Calculated properties

Crystal & Case & Method & Remark & Result \\
\hline
zinc- and germanium-codoped wurtzite GaN, with 4.17% and 4.17% of cation sites occupied, respectively & stress-free, one quasi-random Ga44Zn2Ge2N48 cell, lowest unconstrained path found for polarization reversal in 48 formula units & HSE06 on r2SCAN+rVV10 geometries & not checked against measurements & energy barrier for polarization reversal 111.9 meV per formula unit \\
Pd_Ru substitutional defect in amorphous Ru80P20 & mean over sites & RPBE on r2SCAN geometries & not checked against measurements; a learned potential made the glass; sites were chosen for an easy hop of the host's atom & defect-pair binding energy with a neighbouring V_Ru (positive: attractive, negative: repulsive) 0.26 eV; barrier to jump into a neighbouring Ru vacancy 0.73 eV \\
4H-silicon carbide & Mg–vacancy defect pair (Mg_Si–V_C), 4H polytype, charge -1, Cs symmetry, local vibrational mode: the 2nd highest of 3, mostly of atoms other than the defect's Mg, in a phonon gap & PBEsol at r2SCAN's lattice & its lab check passed, but had no case like this & harmonic frequency 683 1/cm \\
Hf_Ti substitutional defect in amorphous TiSi & mean over sites & RPBE on r2SCAN geometries & not checked against measurements; a learned potential made the glass; sites were chosen for an easy hop of the host's atom & defect-pair binding energy with a neighbouring V_Ti (positive: attractive, negative: repulsive) 0.13 eV; barrier to jump into a neighbouring Ti vacancy 0.96 eV; Ea(vacancy hop) − Ea(Ti self-hop), from barrier difference minus vacancy binding -0.04 eV \\